We ran r²SCAN+D3(BJ) on monoclinic B₄AsP₃ [Cm] (remark: doubtful: it includes the strain energy of another functional's geometry) and found that its energy of mixing ΔE_mix (reference states: BP and BAs, both in space group P63mc) is 13.51 meV atom⁻¹.